DFT results

| formula | space group | case | functional | remark | result |
|---|---|---|---|---|---|
| bixbyite In2O3 | Ia-3 | interstitial As, charge +3, no free-carrier scattering, 1e20 defects/cm³ | HSE06 (partly with r²SCAN force constants) + T-matrix and Boltzmann transport | the same calculation in r2SCAN missed its lab check on dopants that give free carriers; the defect's scattering is probably a little low; rough, as an atom is too loosely held to be harmonic | lattice contribution to thermal conductivity at 300 K including boundary scattering with Lb = 20 nm 2.81 W/mK; lattice contribution to thermal conductivity at 300 K including boundary scattering with Lb = 100 nm 3.60 W/mK; lattice contribution to thermal conductivity at 300 K including boundary scattering with Lb = 1000 nm 4.37 W/mK |
| 4H-SiC | - | Al substitutional on Si, 4H polytype, Si(h) site, q = -1, no phonon-carrier scattering, directionally averaged | PBEsol (partly with r²SCAN force constants) + T-matrix and Boltzmann transport | the same calculation in r2SCAN missed its lab check on dopants that give free carriers; the defect's scattering is probably a little low | κph (T = 300 K, n_def = 1 × 10¹⁷ cm⁻³) 425 W/mK; kL (300 K, defect conc. 1e18 cm⁻³) 425 W/mK; phononic thermal conductivity at 300 K with 1 × 10¹⁹ defects per cubic centimetre 420 W/mK; κ_latt(300 K) at a defect concentration of 1×10²⁰ cm⁻³ 381 W/mK; lattice part of the thermal conductivity at 300 K with 1 × 10²¹ defects per cm³ 259 W/mK |
| 2H-AlN | - | W substitutional on Al, q = +3, defect density 1×10²⁰ cm⁻³, without phonon-carrier scattering | PBEsol (partly with r²SCAN force constants) + T-matrix and Boltzmann transport | the same calculation in r2SCAN missed its lab check on dopants that give free carriers; the defect's scattering is probably a little low | in-plane (⊥ c) lattice thermal conductivity at 300 K 79.7 W/mK; phonon thermal conductivity parallel to the c-axis at T = 300 K 80.6 W/mK |
| rock-salt MgO | - | N substitutional on O, charge state +1, 2 unpaired electrons, free-carrier scattering neglected, defect concentration 1 × 10²⁰ cm⁻³ | PBEsol (partly with r²SCAN force constants) + T-matrix and Boltzmann transport | the same calculation in r2SCAN missed its lab check on dopants that give free carriers; the defect's scattering is probably a little low; leaves out scattering by the defect's spin or reorientation; sensitive to a small gap between the defect's levels | lattice contribution to thermal conductivity at 300 K including boundary scattering with Lb = 20 nm 16.4 W/mK; lattice contribution to thermal conductivity at 300 K including boundary scattering with Lb = 100 nm 24.2 W/mK; lattice contribution to thermal conductivity at 300 K including boundary scattering with Lb = 1000 nm 30.1 W/mK |
| beta-Si3N4 | P63/m | P on Si's site, charge -1, P relaxed off the site, like an interstitial beside a vacancy, no free-carrier scattering, 1e20 defects/cm³, averaged over directions | r²SCAN + T-matrix and Boltzmann transport | this method missed its lab check on dopants that give free carriers; the defect's scattering is probably a little low; this method makes the pure crystal's conductivity far too high | LTC at 300 K with the defect modelled solely by changes in interatomic force constants 115 W/mK |
| β-Ga2O3 | C2/m | Na on Ga's site, octahedral Ga site, charge -2, no free-carrier scattering, 1e20 defects/cm³, averaged over directions | HSE06 (partly with r²SCAN force constants) + T-matrix and Boltzmann transport | the same calculation in r2SCAN missed its lab check on dopants that give free carriers; the defect's scattering is probably a little low | lattice contribution to thermal conductivity at 300 K including boundary scattering with Lb = 20 nm 5.12 W/mK; lattice contribution to thermal conductivity at 300 K including boundary scattering with Lb = 100 nm 8.03 W/mK; lattice contribution to thermal conductivity at 300 K including boundary scattering with Lb = 1000 nm 12.0 W/mK |
| zinc-blende GeSi | F4̄3m, No. 216 | Fe substitutional on Ge, ordered model, q = -1, S = 1/2, without phonon-carrier scattering | PBEsol (partly with r²SCAN force constants) + T-matrix and Boltzmann transport | the same calculation in r2SCAN missed its lab check on dopants that give free carriers; leaves out scattering by the defect's spin or reorientation; rough, as its electronic state depends on the k-points; the real, disordered material conducts heat much less well | κph (T = 300 K, n_def = 1 × 10¹⁷ cm⁻³) 107 W/mK; kL (300 K, defect conc. 1e18 cm⁻³) 96.0 W/mK; phononic thermal conductivity at 300 K with 1 × 10¹⁹ defects per cubic centimetre 67.9 W/mK; κ_latt(300 K) at a defect concentration of 1×10²⁰ cm⁻³ 31.0 W/mK; lattice part of the thermal conductivity at 300 K with 1 × 10²¹ defects per cm³ 9.65 W/mK |
| zinc-blende GaAs | F4̄3m, No. 216 | Ge substitutional on Ga, q = +1, defect density 1×10²⁰ cm⁻³, without phonon-carrier scattering | PBEsol (partly with r²SCAN force constants) + T-matrix and Boltzmann transport | the same calculation in r2SCAN missed its lab check on dopants that give free carriers | LTC at 300 K with the defect modelled solely by its mass difference ΔM 35.9 W/mK |
| zinc-blende InP | - | Ga substitutional on In, zero net charge | HSE06 (partly with r²SCAN force constants) + T-matrix and Boltzmann transport | the same calculation in r2SCAN missed its lab check | κph (T = 300 K, n_def = 1 × 10¹⁷ cm⁻³) 71.7 W/mK; kL (300 K, defect conc. 1e18 cm⁻³) 71.1 W/mK; phononic thermal conductivity at 300 K with 1 × 10¹⁹ defects per cubic centimetre 66.4 W/mK; κ_latt(300 K) at a defect concentration of 1×10²⁰ cm⁻³ 45.2 W/mK; lattice part of the thermal conductivity at 300 K with 1 × 10²¹ defects per cm³ 19.9 W/mK |
| α-Al₂O₃ | R3̄c, No. 167 | P substitutional on O, defect charge +5, off-center P resembling an interstitial next to a vacancy, scattering by free carriers excluded, mean over crystal directions | PBEsol (partly with r²SCAN force constants) + T-matrix and Boltzmann transport | the same calculation in r2SCAN missed its lab check on dopants that give free carriers; the defect's scattering is probably a little low | κph (T = 300 K, n_def = 1 × 10¹⁷ cm⁻³) 36.4 W/mK; kL (300 K, defect conc. 1e18 cm⁻³) 36.1 W/mK; phononic thermal conductivity at 300 K with 1 × 10¹⁹ defects per cubic centimetre 33.5 W/mK; κ_latt(300 K) at a defect concentration of 1×10²⁰ cm⁻³ 22.0 W/mK; lattice part of the thermal conductivity at 300 K with 1 × 10²¹ defects per cm³ 9.74 W/mK |
| rhombohedral GaInZnO₄ | R3m, No. 160 | Nb substitutional on In, ordered structure, charge state +2, phonon-carrier scattering neglected, directionally averaged | HSE06 (partly with r²SCAN force constants) + T-matrix and Boltzmann transport | the same calculation in r2SCAN missed its lab check on dopants that give free carriers; the defect's scattering is probably a little low; the change in the bonds probably reaches beyond the atoms calculated; the real, disordered material conducts heat much less well | κph (T = 300 K, n_def = 1 × 10¹⁷ cm⁻³) 25.4 W/mK; kL (300 K, defect conc. 1e18 cm⁻³) 25.3 W/mK; phononic thermal conductivity at 300 K with 1 × 10¹⁹ defects per cubic centimetre 24.4 W/mK; κ_latt(300 K) at a defect concentration of 1×10²⁰ cm⁻³ 20.2 W/mK; lattice part of the thermal conductivity at 300 K with 1 × 10²¹ defects per cm³ 12.3 W/mK |
| wurtzite InN | P63mc | As on In's site, charge +2, no free-carrier scattering, 1e20 defects/cm³, averaged over directions | r²SCAN + T-matrix and Boltzmann transport | this method missed its lab check on dopants that give free carriers; the defect's scattering is probably a little low | lattice contribution to thermal conductivity at 300 K including boundary scattering with Lb = 20 nm 9.49 W/mK; lattice contribution to thermal conductivity at 300 K including boundary scattering with Lb = 100 nm 20.5 W/mK; lattice contribution to thermal conductivity at 300 K including boundary scattering with Lb = 1000 nm 39.3 W/mK |